| formula | space group | case | method | remark | calculated band gap [eV] | measured |
|---|---|---|---|---|---|---|
| InSbSeTe2 | Cm | using the BiSbSeTe2 cell parameters | DFT-HSE06 | doubtful: the step to a band edge, which was taken from another method's bands, may not hold here | 0.46 | - |
| ZnSbAsO | P4/nmm | pressurized to 3 GPa | DFT (LDA) | - | 0.00 | - |
| ZrSiCSn | P3m1 | - | optB86b-vdW | - | 0.00 | - |
| W3Nb2C2N3 | P-6m2 | +1% (0001) biaxial strain | DFT-PBEsol | - | 0.00 | - |
| rutile TiO2 | P42/mnm | -2.4% uniaxial strain along [001], other dimensions held | PBE+D3(BJ)-ATM | - | 1.92 | unstrained TiO2 (rutile, P42/mnm): band gap = 3.0 eV (direct) |
| SiGe | P3m1 | +0.75% uniaxial strain parallel to [0001] | HSE06@PBE | - | 0.76 | Si0.5Ge0.5 (alloy, amorphous): optical gap = 1.45 eV (film, hydrogenated a-Si,Ge:H, about 50 at.% Ge, glow discharge, Tauc plot) |
| Sn3CaSr2O9 | P4/mmm | pressurized to 4.5 GPa | DFT-r2SCAN | - | 2.63 | - |
| SnSi3Ge4 | Amm2 | -3% biaxial strain in the (010) plane, other dimensions held | DFT (LDA) | - | 0.00 | - |